## antiperovskite La3InO
r2SCAN results
formation energy: -1.59 eV per atom

## TlNb3O8 (C2/m)
r2SCAN+rVV10 results
formation energy: -2.69 eV per atom

## ZnSc5Nb6O24 (P1)
r2SCAN results
formation energy: -3.13 eV per atom

## Li2ZnSnSe2S2 (P2_1)
r2SCAN results
formation energy: -0.99 eV per atom

## LaPdGe (P4/nmm)
r2SCAN results
formation energy: -0.86 eV per atom

## Na4W11Si18 (P4/nmm)
r2SCAN+rVV10 results
formation energy: -0.21 eV per atom

## MnCo5Pt4 (P-1)
r2SCAN results
formation energy: -0.20 eV per atom

## Ba4WO7 (P2_1/c)
HSE06 results
formation energy: -2.69 eV per atom